Computed values

1. CaPd2B (P6222), (10-11) slab: DFT (r2SCAN) work function φ 2.9 eV